First-principles data

Within r²SCAN, a dilute Ag impurity in cubic Al in No. 225 is found to have a ΔH_sol(Ag on Al site) of 0.23 eV, a solution energy of Ag on the Al site at saturation of 0.31 eV, a volume change per Ag atom substituting for Al of 1.8 Å3 and a solute–vacancy binding energy of Ag substituting for Al of 0.11 eV.